crystal  symmetry  method  result
VHBrCl6  P1  r²SCAN+rVV10  hole effective mass along the c axis 1.1 m0; effective hole mass along a direction 15° from the a axis 35 m0
C6H18Cl2N2O2Zn  P21, #4  r²SCAN+rVV10  valence-band hole effective mass at an angle of 15° to c 10 m0; mh* (∥ b) 13 m0; hole effective mass at 15° from the normal to the bc plane 23 m0
NpOBr2  Cm, #8  r²SCAN+rVV10  mh* (∥ b) 3.4 m0; hole effective mass along the a axis 12 m0
CdHg2PbF8  I-4m2, #119  r2SCAN meta-GGA  hole effective mass in the ab plane 2.4 m0
LiCsCl2F8  C2/m, #12  r2SCAN meta-GGA  effective hole mass along a direction 4° from the a axis 5.8 m0; mh* (∥ b) 15 m0; effective hole mass along a direction tilted 4° from the normal to the a–b plane 25 m0
GaPm2SbO7  Imma, #74  r2SCAN meta-GGA  hole effective mass along the a axis 2.1 m0; mh* (∥ b) 3.2 m0; hole effective mass along the c axis 6.6 m0
CeAgTlBr6  P-31c, #163  r²SCAN+rVV10  hole effective mass in the ab plane 1.7 m0; hole effective mass along the c axis 1.6 m0
MgAl2O4  R3m  r2SCAN meta-GGA  hole effective mass in the ab plane 4.7 m0
La2FeInO6  P21/c  r²SCAN+U  effective mass of holes along c* 0.92 m0; mh* (∥ b) 1.5 m0; hole effective mass along the a axis 1.6 m0
SrCeP2  R-3m  r²SCAN+rVV10  hole effective mass in the ab plane 1.2 m0; hole effective mass along the c axis 1.6 m0
Na2CaRuCl8  P2/m  r²SCAN+rVV10  hole effective mass along the a axis 16 m0
TlLi2Br3  P-4m2, #115  r²SCAN+rVV10  hole effective mass in the ab plane 1.1 m0; hole effective mass along the c axis 3.7 m0
MnZnCaF6  P-31c, #163  r²SCAN+U  hole effective mass in the ab plane 22 m0
Ba8RhAs3Br4  R-3m  r²SCAN+rVV10  hole effective mass in the ab plane 4.3 m0; hole effective mass along the c axis 6.8 m0
KAtBr4  I4/mcm, #140  r²SCAN+rVV10  hole effective mass in the ab plane 14 m0; hole effective mass along the c axis 8.0 m0
Fe2PbI8  C2/m, #12  r²SCAN+U+rVV10  hole effective mass along a direction 6° from [101] 1.4 m0; mh* (∥ b) 6.2 m0; valence-band hole effective mass at an angle of 28° to c 9.4 m0
Ti3O13P3  P21/m, #11  r²SCAN+U  mh* (∥ b) 3.7 m0
ULaRbS4  Imma, #74  r²SCAN+rVV10  hole effective mass along the a axis 1.4 m0
MnCoCa3O6  C2/c, #15  r²SCAN+U  effective hole mass along a direction tilted 39° from the normal to the a–b plane 2.3 m0; effective hole mass along a direction 39° from the a axis 2.4 m0; mh* (∥ b) 16 m0
Li4P4O8N4H4·4H2O  P-1, #2  r2SCAN meta-GGA  effective hole mass along a direction 5° from the a axis 21 m0
Ga2SrTe4  Cccm, #66  r²SCAN+rVV10  mh* (∥ b) 0.45 m0; hole effective mass along the a axis 0.56 m0; hole effective mass along the c axis 0.92 m0
NaEuS2O8  P21/m, #11  r2SCAN meta-GGA  effective hole mass along a direction 3° from the a axis 3.1 m0; effective hole mass along a direction tilted 3° from the normal to the a–b plane 14 m0
TaFeLi4O6  C2, #5  r²SCAN+U  mh* (∥ b) 4.0 m0; hole effective mass along a direction 11° from [101] 4.1 m0; hole effective mass along a direction 11° from [10−1] 6.5 m0
Sr2Si2O5(OH)2·H2O  Fdd2, #43  r2SCAN meta-GGA  hole effective mass along the a axis 5.7 m0; hole effective mass along the c axis 7.9 m0; mh* (∥ b) 12 m0
Gd4Al4O11  P1  r2SCAN meta-GGA  hole effective mass along a direction 11° from [110] 0.59 m0; hole effective mass along a direction 11° from [1−10] 0.79 m0
CrSrNaF6  P21/c, #14  r²SCAN+U  hole effective mass along a direction 9° from [101] 42 m0; mh* (∥ b) 46 m0
Rb2BO3  P63/mmc, #194  r2SCAN meta-GGA  hole effective mass in the ab plane 6.4 m0
NpY3Na3S8  R-3m, #166  r2SCAN meta-GGA  hole effective mass in the ab plane 9.0 m0
Y[B(OH)4](SO4)·2H2O  P-1  r²SCAN+rVV10  hole effective mass along a direction 10° from [1−10] 3.8 m0; hole effective mass along a direction 19° from [110] 6.4 m0; effective hole mass along a direction tilted 8° from the normal to the a–b plane 34 m0
SrZr4N6  Cmcm  r2SCAN meta-GGA  hole effective mass along the a axis 0.67 m0; mh* (∥ b) 2.2 m0; hole effective mass along the c axis 7.9 m0
Tl3Al7S12  P21  r2SCAN meta-GGA  valence-band hole effective mass at an angle of 13° to c 0.68 m0; mh* (∥ b) 3.3 m0; hole effective mass at 13° from the normal to the bc plane 4.4 m0
Li4FeNbTe2O12  P1  r²SCAN+U  hole effective mass along a direction 9° from [110] 2.9 m0; hole effective mass along a direction 12° from [1−10] 9.4 m0